{"compound": "orthorhombic barium gallium aluminum germanide (Ba₃GaAlGe₂)", "space_group": "Imm2, No. 44", "method": "r2SCAN", "formation energy [eV atom⁻¹]": -0.64}
{"compound": "monoclinic Ca₂Ir intermetallic", "space_group": "C2/m, No. 12", "method": "r2SCAN", "formation energy [eV atom⁻¹]": -0.33}
{"compound": "orthorhombic strontium magnesium technetium nitride (SrMg₂TcN₄)", "space_group": "Pmn2₁, No. 31", "method": "r2SCAN", "formation energy [eV atom⁻¹]": -0.76}
{"compound": "monoclinic ordered Sn₀.₅Ge₀.₅S₂", "space_group": "C2/m, No. 12", "method": "r²SCAN+rVV10", "formation energy [eV atom⁻¹]": -0.38}
{"compound": "KPbMnCl6", "space_group": "C2/c", "method": "r²SCAN+U+rVV10", "formation energy [eV atom⁻¹]": -1.48}
{"compound": "hexagonal AlTmCO", "space_group": "P6₃mc, No. 186", "method": "r2SCAN", "formation energy [eV atom⁻¹]": -1.94}
{"compound": "C28H22Cl4N2Pt", "space_group": "P-1", "method": "r²SCAN+rVV10", "formation energy [eV atom⁻¹]": -0.03}
{"compound": "Cs2AgBr2F2", "space_group": "Cmce", "method": "r²SCAN+rVV10", "formation energy [eV atom⁻¹]": -1.85}
{"compound": "monoclinic ZnY₄Se₂S", "space_group": "P2/m, No. 10", "method": "r2SCAN", "formation energy [eV atom⁻¹]": -1.68}
{"compound": "monoclinic cesium silver manganese chloride (Cs₂Ag₂MnCl₆)", "space_group": "C2/m, No. 12", "method": "r²SCAN+U+rVV10", "formation energy [eV atom⁻¹]": -1.49}
{"compound": "tetragonal sodium praseodymium dysprosium oxide (Na₂PrDyO₄)", "space_group": "I-4m2, No. 119", "method": "r2SCAN", "formation energy [eV atom⁻¹]": -2.93}
{"compound": "tetragonal palladium indium antimonide (Pd₅InSb)", "space_group": "P4/mmm, No. 123", "method": "r2SCAN", "formation energy [eV atom⁻¹]": -0.51}
{"compound": "monoclinic tin tantalum selenide (SnTaSe₂)", "space_group": "C2, No. 5", "method": "r2SCAN", "formation energy [eV atom⁻¹]": -0.61}
{"compound": "C13H17N3O", "space_group": "P21", "method": "r²SCAN+rVV10", "formation energy [eV atom⁻¹]": -0.10}
{"compound": "hexagonal IrCeGeH", "space_group": "P-6m2, No. 187", "method": "r2SCAN", "formation energy [eV atom⁻¹]": -0.79}
{"compound": "orthorhombic gadolinium vanadium oxide (Gd₃VO₇)", "space_group": "C222₁, No. 20", "method": "r2SCAN", "formation energy [eV atom⁻¹]": -3.39}
{"compound": "CoNi2RhIr", "space_group": "P21/m", "method": "r2SCAN", "formation energy [eV atom⁻¹]": 0.02}
{"compound": "Y3Ag2Zn2", "space_group": "C2/m", "method": "r2SCAN", "formation energy [eV atom⁻¹]": -0.30}
{"compound": "orthorhombic CaIrGa₄ intermetallic", "space_group": "Cmcm, No. 63", "method": "r2SCAN", "formation energy [eV atom⁻¹]": -0.52}
{"compound": "monoclinic Nb₆Mo intermetallic", "space_group": "C2/m, No. 12", "method": "r2SCAN", "formation energy [eV atom⁻¹]": -0.04}
{"compound": "monoclinic Ba₃Au₂Bi₂ intermetallic", "space_group": "C2/m, No. 12", "method": "r²SCAN+rVV10", "formation energy [eV atom⁻¹]": -0.92}
{"compound": "rhombohedral rubidium indium uranium bromide (RbIn₂UBr₆)", "space_group": "R3, No. 146", "method": "r²SCAN+U", "formation energy [eV atom⁻¹]": -1.41}
{"compound": "hexagonal BaHgSn intermetallic", "space_group": "P6₃/mmc, No. 194", "method": "r2SCAN", "formation energy [eV atom⁻¹]": -0.70}
{"compound": "tetragonal Co₅Ir₄ intermetallic", "space_group": "I4/mmm, No. 139", "method": "r2SCAN", "formation energy [eV atom⁻¹]": 0.07}
{"compound": "tetragonal lead manganese rhenium oxide (Pb₂MnReO₆)", "space_group": "I4mm, No. 107", "method": "r²SCAN+U", "formation energy [eV atom⁻¹]": -1.70}
{"compound": "orthorhombic silver lead copper oxide (AgPbCuO₄)", "space_group": "Imma, No. 74", "method": "r2SCAN", "formation energy [eV atom⁻¹]": -0.61}
{"compound": "BaLaAuTeSe2", "space_group": "Cmcm", "method": "r²SCAN+rVV10", "formation energy [eV atom⁻¹]": -1.69}
{"compound": "Fe2AuCl6", "space_group": "C2", "method": "r²SCAN+U+rVV10", "formation energy [eV atom⁻¹]": -0.81}
{"compound": "tetragonal ScZn₄ intermetallic", "space_group": "I4/mmm, No. 139", "method": "r2SCAN", "formation energy [eV atom⁻¹]": -0.24}
{"compound": "orthorhombic cadmium plutonium oxide (Cd₂PuO₅)", "space_group": "Cmcm, No. 63", "method": "r²SCAN+U", "formation energy [eV atom⁻¹]": -1.89}
{"compound": "Eu2SeBr2", "space_group": "P-3m1", "method": "r²SCAN+rVV10", "formation energy [eV atom⁻¹]": -2.29}
{"compound": "monoclinic C₈H₁₄O₁₂Sr₂", "space_group": "P2₁/c, No. 14", "method": "r²SCAN+rVV10", "formation energy [eV atom⁻¹]": -1.18}